Computed values

crystal & space group & case & method & remark & result \\
\hline
Al$_{2}$Ga$_{2}$N$_{3}$P & #160 & (0001)-plane biaxial strain: +1% & DFT-LDA & - & density of states within about 0.2 eV of the Fermi level 0.077 states/eV per atom \\
TaSiGe & P3112 & -1.6% uniaxial strain along [0001] & DFT (PBEsol) & - & density of states within about 0.2 eV of the Fermi level 0.341 states/eV per atom; energy relative to the unstrained cell 5.356 meV/atom; uniaxial stress, positive in tension -7.315 GPa \\
Al$_{3}$Ni$_{2}$Co$_{3}$Ti$_{2}$ & #99 & ε = +4.5% along [100], all other strain components zero & DFT (PBEsol) & - & density of states within about 0.2 eV of the Fermi level 0.753 states/eV per atom; largest spin moment on one atom 0.565 μB; energy relative to the unstrained cell 14.22 meV/atom; uniaxial stress, positive in tension 8.760 GPa \\
IrRhMo$_{4}$WTa & #25 & - & DFT-LDA & - & density of states within about 0.2 eV of the Fermi level 1.144 states/eV per atom \\
Fe7TlN2 & P4/mmm & - & SOGGA & - & density of states within about 0.2 eV of the Fermi level 0.924 states/eV per atom; spin polarisation near the Fermi level -44.91 %; largest spin moment on one atom 2.794 μB \\
SnPTe$_{3}$ & #148 & - & r²SCAN+D3(BJ) & - & density of states within about 0.2 eV of the Fermi level 0.095 states/eV per atom \\
GaPdLa & #187 & - & AM05 & - & density of states within about 0.2 eV of the Fermi level 0.797 states/eV per atom; mean Fermi velocity 4.345 10⁵ m/s \\
MoWNbS$_{6}$ & #156 & -3% strain applied along the [11-20] axis & GFN1-xTB (tight binding) & doubtful: it relaxed to a cell whose proportions differ from the given one's by over 8% & density of states within about 0.2 eV of the Fermi level 0.469 states/eV per atom; energy relative to the unstrained cell 7.198 meV/atom; uniaxial stress, positive in tension -4.879 GPa \\
Ni$_{5}$Ti & #65 & (001)-plane biaxial strain: -0.75% & HSE06 hybrid DFT & - & density of states within about 0.2 eV of the Fermi level 0.451 states/eV per atom; energy relative to the unstrained cell 1.102 meV/atom; mean in-plane stress, positive in tension -2.093 GPa \\
CaYAg2Ga4 & Amm2 & -3% uniaxial strain along [100] & DFT (PBEsol) & - & density of states within about 0.2 eV of the Fermi level 0.301 states/eV per atom; energy relative to the unstrained cell 5.930 meV/atom; uniaxial stress, positive in tension -3.188 GPa \\
Zn$_{2}$CdMgTe$_{4}$ & #119 & - & HSE06 hybrid DFT & - & density of states within about 0.2 eV of the Fermi level 0.322 states/eV per atom \\
Cd$_{4}$HfSc$_{3}$ & #123 & - & HSE03+SOC & - & density of states within about 0.2 eV of the Fermi level 0.666 states/eV per atom \\
Bi$_{5}$PbHg$_{2}$ & #8 & (010)-plane biaxial strain: +1.6% & DFT (PBEsol) & - & density of states within about 0.2 eV of the Fermi level 0.477 states/eV per atom; energy relative to the unstrained cell 1.250 meV/atom; mean in-plane stress, positive in tension 0.451 GPa \\
PuMn2 & Fd-3m & - & PBEsol+SOC & - & density of states within about 0.2 eV of the Fermi level 2.484 states/eV per atom \\
VTiO$_{4}$ & #119 & (001) plane strained biaxially by +1.5%, remaining dimensions unchanged & DFT (PBEsol) & - & density of states within about 0.2 eV of the Fermi level 0.545 states/eV per atom; spin polarisation near the Fermi level 91.12 %; largest spin moment on one atom 0.931 μB; energy relative to the unstrained cell 7.263 meV/atom; mean in-plane stress, positive in tension 7.232 GPa \\
WAlO4 & Cmmm & +1.5% biaxial strain in the (001) plane, other dimensions held & SCAN & - & density of states within about 0.2 eV of the Fermi level 0.158 states/eV per atom \\
YRh2P2 & P4/nmm & +2% uniaxial strain along [001], other dimensions held & DFT-LDA & - & density of states within about 0.2 eV of the Fermi level 0.500 states/eV per atom \\
Cd4S2SeTe & R3m & - & AM05 & - & density of states within about 0.2 eV of the Fermi level 0.164 states/eV per atom \\
Au$_{2}$Pd$_{6}$V & #12 & - & HSE06 hybrid DFT & doubtful: the run may have ended in a false, metastable or unconverged electronic or spin state & density of states within about 0.2 eV of the Fermi level 0.330 states/eV per atom; spin polarisation near the Fermi level 2.11 %; largest spin moment on one atom 1.950 μB \\
AgIr$_{8}$ & #139 & - & r2SCAN meta-GGA & - & density of states within about 0.2 eV of the Fermi level 1.072 states/eV per atom \\
vanadium(II) selenide & #194 & (10-10)-plane biaxial strain: +1.2% & DFT (PBEsol) & not the ground state & density of states within about 0.2 eV of the Fermi level 0.986 states/eV per atom; mean Fermi velocity 2.216 10⁵ m/s; spin polarisation near the Fermi level 47.92 %; largest spin moment on one atom 1.857 μB; energy relative to the unstrained cell 1.926 meV/atom; mean in-plane stress, positive in tension 1.524 GPa \\
CuMo$_{5}$ & #12 & - & HSE06 hybrid DFT & - & density of states within about 0.2 eV of the Fermi level 0.546 states/eV per atom \\
Ga$_{3}$Cu$_{2}$Fe & #123 & - & HSE06 hybrid DFT & - & density of states within about 0.2 eV of the Fermi level 0.143 states/eV per atom; shear modulus (Hill average) 58.31 GPa; Young's modulus (Hill average) 152.6 GPa; elastic constant C11 197.5 GPa; elastic constant C12 117.7 GPa; elastic constant C13 100.4 GPa \\
Ga$_{2}$S$_{2}$Se & #166 & - & r²SCAN+D3(BJ) & - & density of states within about 0.2 eV of the Fermi level 0.117 states/eV per atom \\